SrCo₂AsP (No. 107); r2SCAN; unscreened intraband plasma energy: 4.08 eV; minimum Drude plasma frequency over polarization directions: 2.47 eV; lowest plasmon frequency: 16.00 eV; solar-weighted absorptance of an optically thick sample: 50 %; daylight transmission at 10 nm thickness: 39 %; spectral width of the hyperbolic regime: 0.00 eV
La₃Ag₂Sn₄ (No. 12); r2SCAN; L* value: 75; color coordinate a*: 1; color parameter b*: 4; C*: 4
NaMn(CO₃)₂ (No. 2); r2SCAN + spin-orbit coupling; magnetocrystalline anisotropy energy per unit volume: 1.02 MJ/m³; anisotropy energy E_ani: 0.67 meV per magnetic atom
Y₃AgZn₃ (No. 12); r2SCAN; enthalpy of formation: -0.3 eV atom⁻¹
Cs3HIBr (P21/m); r2SCAN+rVV10 shifted to the HSE06 gap; zero-frequency electronic refractive index: 1.70; ion-clamped dielectric constant: 2.90; RI at 589 nm: 1.74; birefringence Δn at long wavelengths: 0.012; 589 nm birefringence: 0.013; Abbe value: 26
La₄PtGa₁₂ (No. 229); r2SCAN; interband ε2 at 0.5 eV: 96; interband ε2 at 0.75 eV: 61; interband ε2 at 1 eV: 38; interband ε2 at 1.25 eV: 46; interband ε2 at 1.5 eV: 39; interband ε2 at 2 eV: 32
ZrTi₂Cu (No. 71); r2SCAN; enthalpy of formation: 0.0 eV atom⁻¹
IrAuSb₄ (No. 14); r2SCAN; DOS at EF: 0.16 per eV per atom